First-principles data

Within HISS, tetragonal Fe4PdPt4 (I4/mmm, tetragonal) (remark: doubtful: it includes the strain energy of another functional's geometry) is found to have an energy of mixing ΔE_mix (reference states: Fe4Pd5 and Fe4Pt5, both in space group I4/mmm) of 4.665 meV/atom.